Ti5Cu3Co2 (P3m1)
functional: DFT-PBEsol
magnetic moment per atom: 0.10 μ_B/atom

chromium dichloride (CrCl2) (Cmc2_1)
functional: B1WC
remark: not the ground state
magnetic moment per atom: 1.33 μ_B/atom